Calculated properties

According to PBEsol+DMFT, V6MoSi (Pm-3) has a maximum PM-phase persistent d-shell moment of 0.166 Bohr magnetons, a maximum equal-time d-shell moment of 1.869 Bohr magnetons and a quasiparticle mass enhancement of 1.245.

At the PBEsol+DMFT level, NbTi2CN2 (I4/mmm) shows a maximum PM-phase persistent d-shell moment of 0.067 Bohr magnetons, a maximum equal-time d-shell moment of 1.638 Bohr magnetons and a quasiparticle mass enhancement of 1.141.

At the PBEsol+DMFT level, manganese incorporated on the lead sublattice in rock-salt PbTe (1/16 substitution) shows a maximum PM-phase persistent d-shell moment of 4.850 Bohr magnetons and a maximum equal-time d-shell moment of 4.866 Bohr magnetons.

At the PBEsol+DMFT level, tungsten incorporated on the niobium sublattice in NbO (Pm-3m) (16.7% W doping) shows a maximum PM-phase persistent d-shell moment of 0.152 Bohr magnetons and a maximum equal-time d-shell moment of 1.607 Bohr magnetons.